We ran r2SCAN+U on the (0 0 1) face of tetragonal Li$_{2}$MnF$_{4}$ (P4$_{1}$22) and found that its E$_{surf}$ is 0.5 J/m².